1. zinc-blende SiGe (space group F-43m), Si vacancy defect (Vac(Si)), an ordered alloy, charge -1, spin 3/2, about Td symmetry, nucleus: Ge with 4 Si at 2.40 to 2.41 Å, 4.07 Å from the atom with the most spin, mean of 12 alike: DD-PBE0 on HSE06 geometries (remark: the isotropic part lacks core polarization) a_iso(⁷³Ge) -2.95 MHz, anisotropic ⁷³Ge hyperfine coupling constant b (A∥ = a + 2b) -0.64 MHz